HSE06+D3(BJ) run on Pt₃SnS₃Se₅ [Pm, monoclinic], +2% biaxial (001) strain at constant perpendicular cell length finished: computed electronic band gap = 0.76 eV
rev-vdW-DF2 run on RuSr₂O₄ [I4/mmm, tetragonal], at 15 GPa finished: near-Fermi-level density of states (DOS, window half-width ≈ 0.2 eV) = 0.436 states/eV per atom
GW (G0W0 from r2SCAN) run on OsCl₄ [Cmmm, orthorhombic], under biaxial strain of -1% in the (001) plane finished: computed electronic band gap = 2.26 eV
r2SCAN+rVV10 run on Pd₃SrGe [Imma, orthorhombic] finished: near-Fermi-level density of states (DOS, window half-width ≈ 0.2 eV) = 0.399 states/eV per atom
DFT-r2SCAN run on LaVMnP2 [I-4m2] (remark: doubtful; without LO-TO splitting) finished: top zone-centre optical mode = 348 cm-1
r2SCAN+D3(BJ) run on PdPt₂Se₆ [P3̄1m, trigonal], strained +2.25% in shear between [112̄0] and [11̄00] finished: mean nearest-neighbour distance = 2.507 Å, shortest Pt–X distance (X in the first shell) = 2.503 Å, maximum first-shell bond length around platinum = 2.519 Å
DFT-r2SCAN run on AuNi₂Hf₂ [P4/mbm, tetragonal] finished: near-Fermi-level density of states (DOS, window half-width ≈ 0.2 eV) = 0.505 states/eV per atom
SOGGA11 run on Ru3ZnGe2 [P4/mmm], at 9 GPa finished: near-Fermi-level density of states (DOS, window half-width ≈ 0.2 eV) = 0.693 states/eV per atom
DFT-PBEsol run on Al₄InSb₄As [I4̄, tetragonal] finished: compression modulus = 55 GPa
mBEEF run on Al₂GaIn₂As₅ [I4̄m2, tetragonal] finished: formation energy from the elements = -0.47 eV/atom
vdW-DF2 run on Ir₂CoCr₁₃ [P4/mmm, tetragonal] (remark: doubtful: it includes the strain energy of another functional's geometry) finished: formation energy from the elements = 0.11 eV/atom
DFT-HSE06 run on calcite-type FeBO₃ finished: net spin moment = 0.00 μB/atom
DFT-r2SCAN run on SnTi₂O [P6₃/mmc, hexagonal] finished: near-Fermi-level density of states (DOS, window half-width ≈ 0.2 eV) = 0.600 states/eV per atom
G0W0+BSE run on HfAl₂BaO₆ [R32, rhombohedral] finished: refractive index n at 589 nm with electron-hole interaction = 2.082
PET-OMat-S (machine-learned potential) run on Ru3RhAl4 [Cmmm] (remark: without LO-TO splitting) finished: top zone-centre optical mode = 339 cm-1
DFT-r2SCAN run on NiCa₄S₆ [R3̄c, rhombohedral] finished: effective mass of electrons = 0.40 m_0
PET-OMat-S (machine-learned potential) run on LaPdAl5 [P4/mmm] finished: formation energy from the elements = -0.47 eV/atom
optB86b-vdW run on C₅H₉NSe₃S [P1, triclinic] finished: effective mass of electrons = 1.83 m_0
DFT-r2SCAN run on Sc₇Ge₂Te₂ [Imm2, orthorhombic], uniaxially strained by +0.75% along [001] finished: maximum first-shell bond length around tellurium = 3.070 Å, mean transverse normal strain = -0.208 %
SevenNet-0 (machine-learned potential) run on CsLaSn2O6 [P4/mmm] finished: average volume per atom = 14.3 Å³/atom
MACE-MPA-0 (machine-learned potential) run on HfZrVS6 [R3] (remark: doubtful: it includes the strain energy of another functional's geometry) finished: formation energy from the elements = -1.25 eV/atom
DFT-PBEsol run on LiPt₄Sc₅ [P4/mmm, tetragonal], under biaxial strain of -0.8% in the (001) plane finished: average volume per atom = 17.6 Å³/atom
DFT-r2SCAN run on Ti2Pt8Zn3InGa2 [I4/mmm] (remark: doubtful: two programs disagree under PBEsol) finished: index of refraction at 589 nm = 4.226, index of refraction at 193 nm = 1.468
PET-MAD-S 1.6 (machine-learned potential) run on BaLi₂AsP [I4mm, tetragonal] finished: lowest zone-centre optic mode frequency (negative when imaginary) = 102.0 cm-1